Experiment gives Pt3Cr (Pm-3m) an ordered moment of 2.22 μB (for Cr, 300 K, ordered alloy).
Q: What does r2SCAN give for L12 Pt3Cr?
A: The DOS near EF (about ±0.4 eV) is 1.089 states/eV per atom, the DOS spin polarization near EF is 49.83 % and the max. atomic spin moment ms is 3.178 μ_B.

Task: estimate the r2SCAN result for a platinum-on-nickel substitution (Pt_{Ni}) (next to 2 In, 6 Ni and 3 Sb) in SnIn2Ni6Sb [No. 187] (1 in 24).
Answer: DOS near EF (about ±0.4 eV) 0.589 states/eV per atom